Simulation summary

Crystal & System & Functional & Remark & Mean O K-edge absorption onset over 32 sites (cross-section threshold 0.25 Mb, 1 eV broadening, calibrated to the measured ZnO peak) [eV] & O K-edge XANES onset energy (minimum across 32 sites, 0.25 Mb cross-section criterion, 1 eV broadening, energy scale aligned with the measured ZnO peak) [eV] & Upper end of the range of oxygen K-edge onsets across 32 sites (defined at 0.25 Mb, 1 eV spectral broadening, energy axis calibrated with the measured ZnO peak) [eV] & SD (1σ) of the O K-edge XANES onset energy over 32 sites [eV] & O K-edge XANES onset at 0.25 Mb (mean of the 4 sites with 2 In and 1 Ga nearest neighbours, broadened by 1 eV, energy scale aligned to the measured ZnO peak) [eV] & 3-site average of the K-shell photoabsorption threshold E$_{th}$ of O in a coordination environment of 2 In, 1 Ga and 1 Zn (0.25 Mb crossing, 1 eV smearing, calibrated to the experimental ZnO peak position) [eV] \\
\hline
underdense amorphous InGaZnO$_{4}$ of density 5.53 g/cm³ & random O atom, defects: none & r²SCAN with a full core hole & such values missed their lab check; a learned potential made the glass & 531.98 & 531.35 & 532.75 & 0.43 & 531.87 & 532.12 \\